DFT results

We ran PBEsol ΔSCF on r2SCAN geometries on a Ta atom (bonded to 1 H at 1.78 Å, 2 O at 2.03 to 2.10 Å and 5 N at 2.25 to 2.44 Å; bonded to the added H; 0.5 Å outside the electrode's outer plane) at interstitial H (1.8 Å into the amorphous HfO2 from the electrode's outer plane) in a stack of amorphous HfO2 between TaN(001) electrodes with 4.8 more O per nm² (remark: atoms' shifts narrowly missed their lab check; one small model of the interface; the stack has a lower, rebuilt form) and found that its Ta 4f BE shift vs. TaF5(g) (solid from EF, gas from E_vac) is -10.47 eV, its Ta 4f binding energy shift with respect to the average peak position within the electrode without the defect is 0.92 eV, its initial-state component of the Ta 4f binding-energy shift, referenced to the average peak position inside the electrode in the defect-free structure is 0.81 eV and its Ta 4f BE shift due to core-hole screening, relative to the mean line inside the electrode with the defect absent is 0.11 eV.

When a Ta atom (bonded to 6 N at 2.24 to 2.30 Å and 1 Ta at 2.79 Å; 2.2 Å into the electrode from the electrode's outer plane) in a stack of amorphous Al2O3 sandwiched between TaN(001) electrodes is calculated with PBEsol ΔSCF on r2SCAN geometries (remark: atoms' shifts narrowly missed their lab check; one small model of the interface; the stack has a lower, rebuilt form), the Ta 4f BE shift vs. TaF5(g) (solid from EF, gas from E_vac) is -11.59 eV, the Ta 4f BE shift vs. the electrode-interior average is -0.25 eV, the initial-state contribution to the Ta 4f core-level shift relative to the mean line inside the electrode is -0.34 eV and the Ta 4f ΔBE (screening contribution, vs. electrode-interior average) is 0.09 eV.